* C40 TaSi2(0001) slab, 4.4 Å thick film: GGA-PBE (remark: doubtful: it includes the strain energy of another functional's geometry) surface energy per unit area 2.16 J m⁻²
* chalcopyrite GaAgS2(1 1 0) slab (I-42d), 6.0 Å thick film: r2SCAN+D4 surface energy per unit area 0.60 J m⁻²
* NbO (Pm-3m), (110) surface, 4.0 Å film: GGA-PBEsol surface energy per unit area 2.92 J m⁻²
* rocksalt YSb(0 0 1) slab (Fm-3m), 15.3 Å thick film: GGA-PBE (remark: doubtful: it includes the strain energy of another functional's geometry) surface energy per unit area 0.56 J m⁻²